First-principles data

At the WC level, Pt5Au (Cmmm) shows a density of states within about 0.2 eV of the Fermi level of 1.386 states/eV per atom.
At the DD-r2SCANH level, C4H9NO2Se (P-1) (+1% uniaxial strain along [010]) shows a computed smallest direct gap of 6.947 eV.